DFT results

When CuBiTeCl₂ (space group Cmcm, no. 63) is calculated with optB88-vdW, the electron effective mass is 0.32 mₑ.

When CuSn₃O₄ (space group P4mm, no. 99) ((001)-plane biaxial strain: +3%, cell clamped out of plane) is calculated with optB88-vdW, the D(E) averaged from about 0.2 eV below to about 0.2 eV above EF is 0.237 states/eV per atom.